Computed values

compound; symmetry; case; method; calculated lowest direct bandgap [eV]
C3S2; Cmce; sheared by +3% between the [100] and [010] axes; PBE0; 3.627
MgCd2Hg2Te5; Imm2; +4.5% biaxial strain in the (001) plane; r2SCAN0; 1.438